Calculated properties

La4Y2O9 (C2/m) was studied in r²SCAN, where its shear modulus equals 51 GPa and its elastic modulus (E) equals 136 GPa.

Within r²SCAN, IrS₂ (iridium disulphide) (P1̄, triclinic) is found to have a bulk modulus K of 46 GPa.

orthorhombic BeSiN2 (Pna21) was studied in an optimally tuned hybrid, where its computed bandgap energy equals 7.37 eV.

Zn3AsTe2 (P63mc) was studied in r²SCAN+rVV10, where its bulk modulus K equals 54 GPa.

Within r²SCAN+rVV10, the (001) surface plane of AuAlF₈ (P1̄, triclinic) is found to have an ionisation potential from a semi-local functional of 10.09 eV and a semilocal EA of 8.15 eV.

Ti₃Cu₂O (P4₁32, cubic) was studied in r²SCAN, where its shear modulus equals 91 GPa and its elastic modulus (E) equals 229 GPa.

Within r²SCAN+U, Sr₂GaV₂O₉ (P2₁/m, monoclinic) is found to have a magnetization M of 0.00 μB per atom.

Sr9Y2Bi2Se9 (C2/m) (no spin) was studied in r²SCAN, where its cell volume per atom equals 31.1 Å3/atom.

Within HSE06, LiMn₁₄S₁₄I (I4̄, tetragonal) is found to have a largest local moment of 4.31 Bohr magnetons, a saturation magnetisation μ_0M_s of 0.00 T and a magnetic energy difference ΔE = E_other − EFM (lowest-energy other order) of -108 meV per magnetic atom.

Ba₂C₃ (C2/m, monoclinic) was studied in r²SCAN+rVV10, where its density equals 5.08 g cm⁻³, its signed distance to the hull of all other phases (positive above) equals -40 meV atom⁻¹ and its energy of cohesion equals 5.67 eV atom⁻¹.

The (010) surface of Cs2Cu2TiSnO6 (P2/c) was studied in HSE06, as a correction to r²SCAN+rVV10, where its ionisation energy calculated with HSE06 equals 2.91 eV and its HSE06 electron affinity of the most stable surface equals 0.36 eV.

Within r²SCAN, the (101̄0) surface plane of PdRhTe₂ (P3̄m1, trigonal) is found to have an E_surf of 0.58 J/m^2.

Within r²SCAN, the (010) surface plane of Ti₃O₂N₂ (Cmmm, orthorhombic) is found to have an Ead (intact NH₃, r2SCAN) of -1.12 eV.

xenotime-type scandium(III) phosphate was studied in TASK, where its computed direct–fundamental bandgap difference (TASK) equals 0.19 eV.

The (101) surface plane of ErScS₃ (Pnma, orthorhombic) was studied in r²SCAN, where its E_surf equals 0.78 J/m^2.

Ba₃Ni₆V₂O₈(AsO₄)₄ (P1, triclinic) was studied in r²SCAN+U, where its density equals 5.14 g cm⁻³ and its signed distance to the hull of all other phases (positive above) equals 0 meV atom⁻¹.

Na3Cd2SbO6 (Fddd) was studied in r²SCAN, where its density equals 5.68 g cm⁻³, its signed distance to the hull of all other phases (positive above) equals -35 meV atom⁻¹ and its energy of cohesion equals 3.75 eV atom⁻¹.

The (0001) surface plane of Zr₅Pb₃O (P6₃/mcm, hexagonal) was studied in r²SCAN, where its E_surf equals 1.14 J/m^2.

The (001) surface of RbLa2Au4 (I4/mmm) was studied in r²SCAN, where its E_surf equals 0.32 J/m^2.

Within r²SCAN, cotunnite strontium difluoride is found to have a mean surface energy of the equilibrium morphology of 0.66 J/m^2, an area fraction of the dominant facet family in the Wulff shape of 25 %, a flatness of the crystal's equilibrium form of 1.1, a degree of elongation of the equilibrium particle shape of 1.01, a Wulff crystal sphericity of 0.94 and an energy of formation for a particle 5 nanometres in size of -4.136 eV atom⁻¹. Experimentally, SrF2 (fluorite, Fm-3m) has a surface energy of 0.356 J/m² (controlled cleavage).

Within GGA-PBEsol, the (011̄8) surface plane of YTa₃C₄ (R3̄m, rhombohedral) is found to have an E_surf of 1.57 J/m^2.

Within optB86b-vdW, CuAu₇(SeO₃)₈ (P1̄, triclinic) is found to have a density of 6.54 g cm⁻³.

Within GGA-PBEsol, Re₅RuAl₇ (P4/nmm, tetragonal) is found to have a magnetization M of 0.00 μB per atom.

The (10-11) surface of TiNbO3 (R-3) was studied in r²SCAN, where its work function equals 3.32 eV.

CaSnTe2 (R-3m) was studied in r²SCAN, where its formation energy equals -1.04 eV atom⁻¹.

PaGe (P6₃/mmc, hexagonal) was studied in r²SCAN, where its cell volume per atom equals 25.5 Å3/atom.

Ta₃V₂Si₃B (P6₃/mcm, hexagonal) was studied in LDA, where its shear modulus equals 154 GPa and its elastic modulus (E) equals 382 GPa.

The (0001) surface plane of 1T-titanium disulphide (P3̄m1, trigonal) was studied in r²SCAN+rVV10, where its ionisation energy equals 6.09 eV.

NaHf₂SnB₃ (P3̄m1, trigonal) was studied in r²SCAN, where its mean surface energy of the equilibrium morphology equals 0.70 J/m^2, its area fraction of the dominant facet family in the Wulff shape equals 74 %, its flatness of the crystal's equilibrium form equals 5.1, its degree of elongation of the equilibrium particle shape equals 1, its Wulff crystal sphericity equals 0.60 and its energy of formation for a particle 5 nanometres in size equals -0.601 eV atom⁻¹.

ScZr2C3 (C2/m) was studied in r²SCAN, where its bulk modulus K equals 204 GPa.

AlVN₂ (P6₃/mmc, hexagonal) was studied in r²SCAN, where its formation energy equals -1.37 eV atom⁻¹.

Ru₇Nb₃O₂₀ (Pmmn, orthorhombic) was studied in r²SCAN, where its shear modulus equals 95 GPa and its elastic modulus (E) equals 251 GPa.